Computed values

HSE06 (partly with r²SCAN force constants) + T-matrix and Boltzmann transport predicts that substitutional Rh on the Ga site in monoclinic gallia (octahedral Ga site, neutral charge state, defect concentration 1 × 10²⁰ cm⁻³, directionally averaged) (remark: the same calculation in r2SCAN missed its lab check) has a lattice thermal conductivity (T = 300 K, boundary mean free path Λb = 20 nm) of 5.47 W m⁻¹ K⁻¹, a lattice thermal conductivity (T = 300 K, boundary mean free path Λb = 100 nm) of 8.76 W m⁻¹ K⁻¹ and a lattice thermal conductivity (T = 300 K, boundary mean free path Λb = 1000 nm) of 13.1 W m⁻¹ K⁻¹. HSE06 (partly with r²SCAN force constants) + T-matrix and Boltzmann transport predicts that Ge on Zn's site in zinc-blende ZnSe in F-43m (charge +2, no free-carrier scattering, 1e20 defects/cm³) (remark: the same calculation in r2SCAN missed its lab check on dopants that give free carriers; the defect's scattering is probably a little low; the change in the bonds probably reaches beyond the atoms calculated) has a lattice thermal conductivity κL at 300 K including only the force-constant perturbation of the defect of 13.6 W m⁻¹ K⁻¹. PBEsol (partly with r²SCAN force constants) + T-matrix and Boltzmann transport gives Rh on C's site in 4H-SiC in P63mc (4H polytype, quasi-cubic (k) C site, charge -1, Rh relaxed off the site, no free-carrier scattering, 1e20 defects/cm³, averaged over directions) (remark: the same calculation in r2SCAN missed its lab check on dopants that give free carriers; from a small supercell, whose images affect the defect strongly) a κ_lat at 300 K with the defects modeled as pure mass disorder of 159 W m⁻¹ K⁻¹. PBEsol (partly with r²SCAN force constants) + T-matrix and Boltzmann transport gives Zn on Si's site in β-Si3N4 in P63/m (neutral, 2 unpaired electrons, 1e20 defects/cm³, averaged over directions) (remark: the same calculation in r2SCAN missed its lab check; leaves out scattering by the defect's spin or reorientation; may not be converged in the phonon mesh; this method makes the pure crystal's conductivity far too high; the force constants are rough; sensitive to a small gap between the defect's levels) a κ_lat at 300 K with the defects modeled as pure mass disorder of 111 W m⁻¹ K⁻¹ and a lattice thermal conductivity κL at 300 K including only the force-constant perturbation of the defect of 66.0 W m⁻¹ K⁻¹.